Simulation summary

compound  space group  system  method  remark  result
an O vacancy holding one H in amorphous In-W-Zn oxide (In:W:Zn = 3:1:2)  -  mean over sites  DD-PBE0  a learned potential made the glass; not checked against measurements; leaves out levels buried in the valence band, so may be too shallow  filled Kohn-Sham defect level relative to the conduction band minimum (charge -1) -2.27 eV
indium gallium oxide (amorphous, 2 In per 1 Ga)  -  O atom (bonded to 3 In at 2.07 to 2.20 Å), quenched sample no. 4, free of defects  r²SCAN with semicore states  such values missed their lab check; a learned potential made the glass  quadrupole coupling C_Q of ¹⁷O 2.63 MHz
reactant complex of the gas-phase reaction Hf(CH3O)3Cp + SiH(OSiH3)3 → HfH(CH3O)2Cp + Si(OCH3)(OSiH3)3  -  singlet; second reactant: a molecular model of a hydride; surface modeled: silica  ωB97M-V//ωB97X-D3(BJ)  not checked against measurements  enthalpy at 298 K relative to the separated reactants -66.7 kJ/mol
conversion of Ru(CH3CH(CH2)CH3)F4 + H to RuF4 + CH3CH(CH3)CH3 (all species adsorbed) on the Al/Ru termination of RuAl(110)  -  -  harmonic transition-state theory on r²SCAN+rVV10//rev-vdW-DF2  the same calculation in rev-vdW-DF2 missed its lab check on barriers; the energy of spin polarization is rev-vdW-DF2's; a much lower path may exist; the slab's lower magnetic state isn't used  log10 of the backward rate constant in s⁻¹ (300 °C, per site at unit coverages) -2.3
orthorhombic perovskite PbZrO3  Pbam  Li_Pb, Wyckoff site 4g, coordinated by 4 O atoms, average bond length 2.50 Å  r²SCAN with HSE06 band edges  the host's gap is unsure; the carriers probably lie mostly on the host's atoms; this method missed its lab check  transition level above valence band (+1/-1) 0.46 eV; transition level below conduction band (+1/-1) 3.39 eV
gas-phase abstraction reaction of Br atoms with Si(OCH3)4 to give Si(OCH2)(OCH3)3 and HBr  -  -  collision-limit rate theory on r²SCAN-D4//ωB97X-D3(BJ)  no saddle was found, and the real rate may be far lower  log10 of an upper bound on the rate constant in cm³ molecule⁻¹ s⁻¹ (100 °C, high-pressure limit) -10.4; log10 of an upper bound on the rate constant in cm³ molecule⁻¹ s⁻¹ (200 °C, high-pressure limit) -9.8; log10 of an upper bound on the rate constant in cm³ molecule⁻¹ s⁻¹ (300 °C, high-pressure limit) -9.6; log10 of an upper bound on the rate constant in cm³ molecule⁻¹ s⁻¹ (400 °C, high-pressure limit) -9.5
(Zn, W)-codoped t-ZrO2 (P42/nmc) with dopants on 6.25% and 6.25% of cation sites, respectively  -  zero pressure, one Zr28Zn2W2O64 SQS  r²SCAN+rVV10  the tetragonal cell is distorted, and is tetragonal only on average  mean Born effective charge of Zn 2.48 e; mean Born effective charge of Zr 5.42 e; mean Born effective charge of W 6.83 e; mean Born effective charge of O -2.66 e
β-Ga2O3  -  S_O-Li_Ga complex, charge +1, spin 1/2, on the Ga site with 4 O at a mean 1.84 Å and the O site with 3 Ga at a mean 1.91 Å, about C1 symmetry, nucleus: Ga with 5 O at 1.93 to 2.07 Å and 1 S at 2.38 Å, 2.38 Å from the atom with the most spin  PBEsol on HSE06 geometries  this charge is never the stable one; the sign means little, as η is near 1  quadrupole coupling eQVzz/h of ⁶⁹Ga 9.02 MHz
SiH3Cl adsorbed on the Si-terminated Mo3Si(110) surface precovered with 8.9 Si atoms/nm²  -  supercell area of 1.35 nm²  rev-vdW-DF2  this method missed its lab check on clean surfaces  adsorption energy (negative if bound) -0.40 eV
short-circuited Ru(0001)/wurtzite Al0.67Sc0.33N(0001)/Ru(0001) capacitor  -  8 cation planes thick, ordered alloy with zigzag chains of the rarer cation, hcp Ru strained to fit the film, abrupt single-domain model, with 1 N added for each outermost cation at its top interface, polarized away from the top interface, at the interface that the polarization points toward  r²SCAN+rVV10  not checked against measurements  distance from the film's outermost cations to the electrode's first plane 2.52 Å; buckling of the electrode's first plane 0.26 Å; Bader charge of the nearer half of the electrode -4.07 e/nm²; mean Bader charge of the film's outermost N -2.19 e; greatest height of the film's N beyond its outermost cations -0.37 Å
dipolar dissociation (DD) channel e⁻ + NbCl5(C2H4) → Cl⁻ + [NbCl4(C2H4)]⁺ + e⁻ (gas phase)  -  -  ωB97M-V//ωB97X-D3(BJ)  not checked against measurements  thermochemical threshold energy at 0 K 6.87 eV
alpha-quartz SiO2  P3_221  Zr_Si-C_Si complex, charge +1, spin 1/2, about C1 symmetry, nucleus: O with 1 Si at 1.68 Å, with the most spin  HSE06  -  isotropic ¹⁷O hyperfine coupling a -42.6 MHz; axial ¹⁷O hyperfine coupling b (A∥ = a + 2b) -134 MHz; quadrupole coupling eQVzz/h of ¹⁷O -15.4 MHz; field-gradient asymmetry η 0.50; net spin on the atom (in its Voronoi cell) 0.910 electrons; net s spin on the atom (in its PAW sphere) 0.012 electrons
otherwise H-covered Ge(001)-2×1  -  reaction H* + Cl* → HCl(g) (recombinative desorption) at neighbouring atoms of two dimers in one row (Ge-H and Sn-Cl), 2.56 nm² cell  HSE06-D3(BJ)//r²SCAN+rVV10  r2SCAN+rVV10 missed its lab check on barriers; no saddle was found  activation barrier 2.13 eV
single Rh adatom on 0.25 ML N/Rh(111)  -  -  RPBE  not checked against measurements; the added element's arrangement is assumed  hopping diffusion barrier in the easiest direction 0.727 eV
Si-N cleavage by aqueous HO2⁻ (O-O bond preserved) in a Si(CH3)(NH2)2-NHSiH3 cluster representing SiCN  -  3 additional explicit H₂O, etchant at 1 mol L⁻¹, associative reaction path  B3LYP-D4/C-PCM  this method missed its lab check; ωB97M-V's Si-N barriers are far below those from measured etch rates  Gibbs energy rise at 25 °C (between the two points that set ωB97M-V's barrier) 78.1 kJ/mol
rock-salt MgO  -  Sc_Mg-Sc_Mg complex, charge 0, spin 1, about D2h symmetry, nucleus: O with 6 Mg at 2.08 to 2.11 Å, 4.67 Å from the atom with the most spin, mean of 4 alike  r²SCAN on HSE06 geometries  -  quadrupole coupling eQVzz/h of ¹⁷O 0.16 MHz; net spin on the atom (in its Voronoi cell) 0.001 electrons
hydroxyl-terminated hexagonal La2O3(0001) with a surface OH density of 10.0 nm⁻²  -  reaction O-H* + O-AlMeCl* → (O)2AlCl* + CH4 (later ligand exchange; following O-H* + AlMe2Cl → O-AlMeCl* + CH4; the grafted Al is bonded to one O and one OH of the surface), 1.20 nm² supercell  transition-state theory on RPBE//r²SCAN+rVV10  r2SCAN+rVV10 missed its lab check on barriers  log10 of the rate constant of crossing the barrier in s⁻¹ (100 °C) -8.2; log10 of the rate constant of crossing the barrier in s⁻¹ (200 °C) -3.7; log10 of the rate constant of crossing the barrier in s⁻¹ (300 °C) -0.8; log10 of the rate constant of crossing the barrier in s⁻¹ (400 °C) 1.2
cubic GaAs  F-43m  pure shear stress on the (111) plane in the [1-10] direction  r²SCAN  this method missed its lab check  ideal shear strength (first peak of the true stress) 7.37 GPa; ratio of the ideal strength to the shear modulus 0.190
bare InAs(110) surface  -  band of the In-Cl stretch of Cl bonded to In (one mode per cell) at the reacting site after the step HfCl4 → HfCl3* + Cl*, 1.6 nm² surface cell  r²SCAN+rVV10  the product may have lower forms  mean length of the stretching bonds 2.389 Å
Si3H8* → SiH3SiHSiH3* + H* on Co/Si-terminated CoSi(100) with 4.3 preadsorbed PF3 per nm²  -  supercell area of 1.17 nm²  r²SCAN+rVV10//rev-vdW-DF2  the same calculation in rev-vdW-DF2 missed its lab check on clean surfaces' barriers; the slab's lower magnetic state isn't used; the clean surface's value is doubtful; further bonds break past the saddle  energy of the transition state less that on the clean surface, both relative to the gas 3.55 eV
cubic AlSb  -  Na_Al, q = -2, defect density 1×10²⁰ cm⁻³, without phonon-carrier scattering  PBEsol (partly with r²SCAN force constants) + T-matrix and Boltzmann transport  the same calculation in r2SCAN missed its lab check on dopants that give free carriers; the defect's scattering is probably a little low; rough, as an atom is too loosely held to be harmonic  lattice thermal conductivity at 300 K (with only the defect's force-constant change) 12.3 W/(m K)
the reaction RuF5* → RuF4* + F* on Ru(0001) precovered with 11.8 H per nm²  -  1.02 nm² cell  optB88-vdW//rev-vdW-DF2  the same calculation in rev-vdW-DF2 missed its lab check on clean surfaces' barriers  activation barrier from the adsorbed reactant 0.36 eV; energy of the transition state relative to the gas-phase reactant -2.83 eV; energy of the transition state less that on the clean surface, both relative to the gas 1.41 eV
coherent Rh(111)/Ru(0001) interface doped with Co  -  areal solute density 1/0.75 nm⁻², commensurate 1:1 surface cells, θ = 0°, ε(Ru) = -0.6%, -0.6%  r²SCAN  not checked against measurements; an idealized interface, with no sites tried inside the Ru; the host has moments that may be an artifact; the conductor would break within itself first  free-surface segregation energy from a substitutional site in bulk Rh (negative if bound) (solute on the Ru fracture surface) 0.70 eV
hexagonal MoC  P-6m2  magnesium diffusing by the vacancy mechanism, on the Mo sublattice, in a pair with one Mo vacancy  r²SCAN  this method missed its lab check  activation energy of diffusion at a fixed vacancy concentration 2.40 eV